{"formula": "the reaction Ru(chd)(CO)* → Ru(CO)* + chd* on Ru(10-11)", "case": "chd: 1,3-cyclohexadiene", "xc": "harmonic transition-state theory on rev-vdW-DF2", "remark": "this method missed its lab check on barriers; close to its periodic image, so may depend on the cell's size; the barrier may be too low, as DFT didn't follow the whole path; DFT didn't follow the whole path", "200 °C forward rate constant, log10(k/s⁻¹)": -1.1, "300 °C forward rate constant, log10(k/s⁻¹)": 1.3, "400 °C forward rate constant, log10(k/s⁻¹)": 3.1, "common logarithm of the rate constant of the back reaction in s⁻¹ per site, at 300 °C and unit coverages": 1.8}